{"formula": "Sc4HfPd5", "sg": "P4/mmm", "xc": "r2SCAN", "N(EF) [per eV per atom]": 0.72}
{"formula": "Ta4NiGa", "sg": "I422", "xc": "r2SCAN", "N(EF) [per eV per atom]": 0.91}
{"formula": "La2Ni3ZnSn4", "sg": "P-4m2", "xc": "r2SCAN", "N(EF) [per eV per atom]": 0.46}
{"formula": "V4MnRu", "sg": "P4/mmm", "xc": "r2SCAN", "N(EF) [per eV per atom]": 0.45}
{"formula": "CaCu6Sb4", "sg": "P-6", "xc": "r2SCAN", "N(EF) [per eV per atom]": 0.38}
{"formula": "Y3AgC", "sg": "Pnma", "xc": "r2SCAN", "N(EF) [per eV per atom]": 0.60}
{"formula": "CuGe13Si17P", "sg": "Pm", "xc": "r2SCAN", "N(EF) [per eV per atom]": 0.072}
{"formula": "NiSnAs", "sg": "P21/c", "xc": "r2SCAN", "N(EF) [per eV per atom]": 0.19}